Ca2 Ga1 Pt4 Si3 (No. 115), neutral Pt_Si (5-fold site), 40-atom cell | r2SCAN meta-GGA | mean outward NN displacement Δr around the defect 0.205 Å | greatest distance moved by any host atom 0.400 Å
Al1 F4 Tl1 (No. 15), neutral V_Al, 24-atom cell | r2SCAN meta-GGA | mean outward NN displacement Δr around the defect 0.772 Å | greatest distance moved by any host atom 1.728 Å
Ba3 Bi1 O9 Sn2 (No. 164), neutral Bi_Sn, 30-atom cell | r2SCAN meta-GGA | mean outward NN displacement Δr around the defect 0.056 Å | greatest distance moved by any host atom 0.080 Å
Co2 In3 Zr3 (No. 157), neutral V_In, 24-atom cell | r2SCAN meta-GGA | mean outward NN displacement Δr around the defect -0.009 Å | greatest distance moved by any host atom 0.095 Å
Ge2 S1 Se1 (No. 8), neutral V_Ge (site 4 of 8), 48-atom cell | DFT (PBEsol) | mean outward NN displacement Δr around the defect 0.043 Å | greatest distance moved by any host atom 0.190 Å
C1 Si4 (No. 5), neutral V_Si (site 2 of 5), 40-atom cell | r2SCAN meta-GGA (remark: doubtful: the result may have an error that comes from the set-up or the analysis) | mean outward NN displacement Δr around the defect 0.243 Å
Cd1 Hg2 S3 (No. 5), neutral V_S (3-fold site), 24-atom cell | r2SCAN+D3(BJ) | mean outward NN displacement Δr around the defect -0.126 Å | greatest distance moved by any host atom 0.795 Å
Ni3Ag3Sn2 (Pmm2), neutral Ni vacancy (site 1 of 2), 32-atom cell | r2SCAN meta-GGA | mean outward NN displacement Δr around the defect 0.019 Å | greatest distance moved by any host atom 0.207 Å
Pt2 S2 Te4 Zr1 (No. 156), neutral V_S (site 2 of 2), 36-atom cell | r2SCAN+rVV10 | mean outward NN displacement Δr around the defect 0.052 Å | greatest distance moved by any host atom 0.394 Å
K2AsHF6 (P1), neutral F vacancy (site 5 of 6), 30-atom cell | HSE06 hybrid DFT | mean outward NN displacement Δr around the defect -0.249 Å | greatest distance moved by any host atom 0.255 Å
Mn1 Ti1 V2 (No. 71), neutral Ti_V, 36-atom cell | r2SCAN meta-GGA (remark: doubtful: the result may have an error that comes from the set-up or the analysis) | mean outward NN displacement Δr around the defect 0.024 Å
Hg1 S4 Zn3 (No. 160), neutral Hg_Zn (site 2 of 6), 48-atom cell | HSE06 hybrid DFT | mean outward NN displacement Δr around the defect 0.161 Å | greatest distance moved by any host atom 0.169 Å
In1 La1 O1 Se2 (No. 39), neutral V_La, 30-atom cell | r2SCAN meta-GGA | mean outward NN displacement Δr around the defect 0.180 Å | greatest distance moved by any host atom 1.630 Å
Cu2 Ge1 Mn1 S4 (No. 31), neutral V_S (site 3 of 3), 32-atom cell | r2SCAN meta-GGA | mean outward NN displacement Δr around the defect 0.146 Å | greatest distance moved by any host atom 0.577 Å
In8 Mg4 Sr1 (No. 12), neutral In_Mg, 26-atom cell | r2SCAN meta-GGA | mean outward NN displacement Δr around the defect 0.044 Å | greatest distance moved by any host atom 0.085 Å
B1 Pd4 Pt2 Y2 (No. 139), neutral V_B, 36-atom cell | r2SCAN meta-GGA | mean outward NN displacement Δr around the defect -0.069 Å | greatest distance moved by any host atom 0.098 Å
Ti3SnH (Pm-3m), neutral Sn-on-Ti antisite, 35-atom cell | r2SCAN meta-GGA | mean outward NN displacement Δr around the defect 0.383 Å | greatest distance moved by any host atom 0.383 Å
Fe1 Ni4 Pd2 Pt1 (No. 47), neutral Fe_Ni (next to 4 Ni, 4 Pd and 4 Pt), 32-atom cell | DFT (PBEsol) | mean outward NN displacement Δr around the defect 0.002 Å | greatest distance moved by any host atom 0.008 Å
Mo8 Pt3 W1 (No. 10), neutral Pt_Mo (site 4 of 5), 24-atom cell | r2SCAN meta-GGA | mean outward NN displacement Δr around the defect -0.003 Å | greatest distance moved by any host atom 0.061 Å
Hf5Co2Sb (Fmmm), neutral Sb vacancy, 32-atom cell | r2SCAN meta-GGA | mean outward NN displacement Δr around the defect 0.011 Å | greatest distance moved by any host atom 0.086 Å
Hf2 Se10 Ti1 Zr2 (No. 156), neutral Zr_Hf (site 1 of 2), 45-atom cell | r2SCAN+D3(BJ) | mean outward NN displacement Δr around the defect 0.019 Å | greatest distance moved by any host atom 0.020 Å
Al3 As7 Ga4 (No. 1), neutral Al_Ga (site 1 of 2), 42-atom cell | r2SCAN meta-GGA | mean outward NN displacement Δr around the defect -0.001 Å | greatest distance moved by any host atom 0.003 Å
Br1 Te2 Tl5 (No. 140), neutral V_Tl (6-fold site), 32-atom cell | r2SCAN meta-GGA | mean outward NN displacement Δr around the defect 0.012 Å | greatest distance moved by any host atom 0.233 Å
O5 Si1 Sn1 Zn1 (No. 38), neutral Zn_Sn, 48-atom cell | DFT (PBEsol) | mean outward NN displacement Δr around the defect 0.039 Å | greatest distance moved by any host atom 0.335 Å
As1 La1 Ru2 Si1 (No. 107), neutral V_As, 25-atom cell | r2SCAN meta-GGA | mean outward NN displacement Δr around the defect 0.003 Å | greatest distance moved by any host atom 0.068 Å
K1 S2 Ti1 (No. 160), neutral V_S (site 2 of 2), 28-atom cell | r2SCAN meta-GGA | mean outward NN displacement Δr around the defect 0.377 Å | greatest distance moved by any host atom 0.398 Å
As6 In8 P1 Sb1 (No. 42), neutral P_In (next to 4 As), 32-atom cell | r2SCAN meta-GGA | mean outward NN displacement Δr around the defect -0.103 Å | greatest distance moved by any host atom 0.105 Å
Se2 Zr1 (No. 194), neutral V_Zr (site 2 of 2), 36-atom cell | r2SCAN+D3(BJ) | mean outward NN displacement Δr around the defect -0.194 Å | greatest distance moved by any host atom 0.869 Å
Hf2 S10 Sn2 Zr1 (No. 8), neutral Zr_Sn (site 2 of 2), 30-atom cell | r2SCAN+D3(BJ) | mean outward NN displacement Δr around the defect -0.002 Å | greatest distance moved by any host atom 0.133 Å
Ta1 V4 Zr1 (No. 216), neutral antisite vanadium on the tantalum sublattice, 24-atom cell | r2SCAN meta-GGA | mean outward NN displacement Δr around the defect -0.016 Å | greatest distance moved by any host atom 0.018 Å
SrIn4Ga3 (P4/mmm), neutral In-on-Ga antisite (8-fold site), 32-atom cell | r2SCAN meta-GGA | mean outward NN displacement Δr around the defect 0.088 Å | greatest distance moved by any host atom 0.089 Å
Bi2 I1 La1 O4 (No. 123), neutral I_Bi, 32-atom cell | r2SCAN meta-GGA | mean outward NN displacement Δr around the defect 0.069 Å | greatest distance moved by any host atom 0.092 Å